HSE06 run on H_i in a-InGaSnZnO (In:Ga:Sn:Zn = 2:1:1:2), 145-atom supercell, sample 2, E_F at the CBM, referenced to ½H2 (remark: a learned potential made the glass; the activation energy is too high, to judge by measurements on In-Ga-Zn oxides) finished: E_f + E_m (lowest formation energy, long-range migration barrier), q = +1 = 0.24 eV
HSE06 (relaxed in HSE06) run on H interstitial in amorphous In-W-O (In:W = 14:1), 156-atom supercell, sample 6, E_F at the CBM, referenced to ½H2 (remark: a learned potential made the glass; the activation energy is too high, to judge by measurements on In-Ga-Zn oxides; the highest saddle's energy is only estimated) finished: E_f + E_m (lowest formation energy, long-range migration barrier), q = +1 = 0.01 eV
HSE06 (relaxed in HSE06) run on H_i defect in amorphous In-Ga-Zn oxide, cation ratio In:Ga:Zn = 1:1:2, 162-atom supercell, sample 1, E_F at the CBM, referenced to ½H2 (remark: a learned potential made the glass; the activation energy is too high, to judge by measurements) finished: E_f + E_m (lowest formation energy, long-range migration barrier), q = +1 = 0.30 eV
HSE06 run on H interstitial in amorphous Sn-Zn-O (Sn:Zn = 1:1), sample-averaged, E_F = CBM, ½H2 reference (remark: a learned potential made the glass; the activation energy is too high, to judge by measurements on In-Ga-Zn oxides) finished: E_f + E_m (lowest formation energy, long-range migration barrier), q = +1 = 0.02 eV
r²SCAN run on H interstitial in amorphous In-Hf-O (In:Hf = 5:1), 155-atom supercell, sample 2, E_F at the CBM, referenced to ½H2 (remark: a learned potential made the glass; the activation energy is too high, to judge by measurements on In-Ga-Zn oxides) finished: E_f + E_m (lowest formation energy, long-range migration barrier), q = +1 = 0.14 eV